DFT results

compound, space group, system, theory, remark, result
LaRhPd2Al4, No. 166, -, HSEsol, -, electronic density of states near the Fermi level (within about 0.4 eV) 0.387 states/eV per atom
AlB2, P6/mmm, "Rh substituting for Al, 1 in 18", PBEsol, -, electronic density of states near the Fermi level (within about 0.4 eV) 0.145 states/eV per atom
Sc2HfN3, No. 164, "neutral Hf vacancy, simulation box of 24 atoms", r2SCAN, "doubtful: the average over energy may be far from the value at the Fermi level itself, and can even change the other way", electronic density of states near the Fermi level (within about 0.4 eV) 0.061 states/eV per atom
PdNi7, No. 225, "Au-on-Pd substitution, 1 out of 4", r2SCAN, -, electronic density of states near the Fermi level (within about 0.4 eV) 1.153 states/eV per atom; largest local magnetic moment (spin contribution) 0.815 Bohr magnetons
La3Al4Ge2, C2/m, "Zn substituting for Ge, 1 in 6", HSEsol, -, electronic density of states near the Fermi level (within about 0.4 eV) 0.360 states/eV per atom
La2Pd3ZnGe4, C222, "In substituting for Ge (site 2 of 3), 1 in 12", SOGGA11, -, electronic density of states near the Fermi level (within about 0.4 eV) 0.415 states/eV per atom
Rh8Pd, No. 139, "neutral Pd-on-Rh antisite (next to 2 Pd and 10 Rh), simulation box of 27 atoms", r2SCAN+D3(BJ), -, electronic density of states near the Fermi level (within about 0.4 eV) 1.438 states/eV per atom
Ru2Al3, No. 69, -, SCAN, -, electronic density of states near the Fermi level (within about 0.4 eV) 0.296 states/eV per atom
La5PSe4, No. 139, "neutral Se vacancy (site 1 of 2), simulation box of 30 atoms", LDA, -, electronic density of states near the Fermi level (within about 0.4 eV) 0.520 states/eV per atom
LaNiRuGe2, No. 22, -, AM05, -, electronic density of states near the Fermi level (within about 0.4 eV) 0.658 states/eV per atom
MnCoPd6, P4/mmm, "neutral Co vacancy, 32-atom cell", PBEsol, -, electronic density of states near the Fermi level (within about 0.4 eV) 1.117 states/eV per atom; electron spin polarization in an energy window around EF -24.68 %; total spin magnetic moment of the cell 28.46 Bohr magnetons; largest local magnetic moment (spin contribution) 3.916 Bohr magnetons
Ca3YAl8, No. 156, -, r2SCAN+SOC, -, electronic density of states near the Fermi level (within about 0.4 eV) 0.489 states/eV per atom
Y8BTe4Se3, No. 166, -, HSE12s, -, electronic density of states near the Fermi level (within about 0.4 eV) 0.305 states/eV per atom
Cu2Cr3SbSe8, No. 166, "neutral Se vacancy (next to 3 Cr and 1 Cu), simulation box of 28 atoms", r2SCAN, -, electronic density of states near the Fermi level (within about 0.4 eV) 0.210 states/eV per atom; electron spin polarization in an energy window around EF 21.47 %; total spin magnetic moment of the cell 17.7 Bohr magnetons; largest local magnetic moment (spin contribution) 3.215 Bohr magnetons
In3GaS4Te2, No. 8, "N-on-S substitution (site 4 of 4), 1 out of 12", r2SCAN, -, electronic density of states near the Fermi level (within about 0.4 eV) 0.138 states/eV per atom
Zr3NiLi2Al3, P-62m, -, r2SCAN, -, electronic density of states near the Fermi level (within about 0.4 eV) 0.517 states/eV per atom
La2Ni3Pd4, No. 69, -, WC, -, electronic density of states near the Fermi level (within about 0.4 eV) 0.921 states/eV per atom
Ga6PSb5, No. 6, -, PBEsol, -, electronic density of states near the Fermi level (within about 0.4 eV) 0.055 states/eV per atom
Ti2Ga5, No. 127, "neutral Ga-on-Ti antisite, simulation box of 42 atoms", r2SCAN, -, electronic density of states near the Fermi level (within about 0.4 eV) 0.476 states/eV per atom
Ba2CuGe3, Fmmm, "neutral Cu-on-Ge antisite (site 1 of 2), 24-atom cell", HSE12, -, electronic density of states near the Fermi level (within about 0.4 eV) 0.317 states/eV per atom
AgGa2Se4, No. 82, -, HSE06, doubtful: it relaxed to a cell whose proportions differ from the given one's by over 8%, electronic density of states near the Fermi level (within about 0.4 eV) 0.502 states/eV per atom
Sr4PdZn3, Pmm2, "neutral Zn vacancy (site 1 of 3), 32-atom cell", vdW-DF-C09, -, electronic density of states near the Fermi level (within about 0.4 eV) 0.648 states/eV per atom
Mg6Pd2Zn, No. 164, "Sn-on-Mg substitution (next to 3 Mg, 3 Pd and 1 Zn), 1 out of 24", HSE06, -, electronic density of states near the Fermi level (within about 0.4 eV) 0.258 states/eV per atom
Cr2FeAl, No. 216, "neutral Cr vacancy (next to 4 Cr and 4 Fe), simulation box of 32 atoms", r2SCAN, doubtful, electronic density of states near the Fermi level (within about 0.4 eV) 0.687 states/eV per atom; electron spin polarization in an energy window around EF -72.50 %; total spin magnetic moment of the cell 13.93 Bohr magnetons; largest local magnetic moment (spin contribution) 3.085 Bohr magnetons